First-principles data

HfVSe3Te [Pm] by mTASK => density of states within about 0.4 eV of the Fermi level 0.344 states/eV per atom, spin polarisation near the Fermi level 54.75 %, largest spin moment on one atom 1.998 μB
La3Rh7Au2 [#12], neutral Au monovacancy (V_Au), simulation box of 36 atoms by r2SCAN meta-GGA => mean outward shift of the defect site's first shell of neighbours -0.069 Å, largest shift of a host atom 0.338 Å
InAl2PSb2 [#8] by HSE06 hybrid DFT => volume 28 Å³/atom
LuCu2O4 [I41/a], Hg substituting for Cu, 1 in 8 by HSE06 hybrid DFT => density of states within about 0.4 eV of the Fermi level 0.000 states/eV per atom, net spin moment of the cell 3 μB, largest spin moment on one atom 0.707 μB
AgCuAu2Sn2 [#67], (010) surface plane, 19.9 Å thick by HSEsol (remark: doubtful: it includes the strain energy of another functional's geometry) => surface energy 0.9 J/m2
Fe7Pt3Ni2 [#10], Co substitutional on Fe (Co_Fe) (site 4 of 5), 1 in every 14 substituted by DFT (PBEsol) => substitution energy 0.1 eV
Zr5CuSb3 [#193], neutral Cu monovacancy (V_Cu), 36-atom simulation cell, with respect to the elemental phases by r2SCAN meta-GGA => formation energy 0.9 eV
Ti2RuB2 [#127], (100) surface plane, 11.6 Å thick by r²SCAN+rVV10 => density of states within about 0.2 eV of the Fermi level 0.573 states/eV per atom